First-principles data

At the harmonic transition-state theory on RPBE//rev-vdW-DF2 level, the reaction NiCl2* → NiCl* + Cl* on Al-terminated Ni2Al3(10-11) (remark: it probably has a faster way to split) shows a log10 of the forward rate coefficient in s⁻¹ at 200 °C of 11.3, a log10 of the forward rate coefficient in s⁻¹ at 300 °C of 11.5, a log10 of the forward rate coefficient in s⁻¹ at 400 °C of 11.6, a log10(k_rev/s⁻¹) at 300 °C, per site at unit coverages of 9.0 and a log10 of the reaction probability per incident gas molecule at 300 °C of 0.0.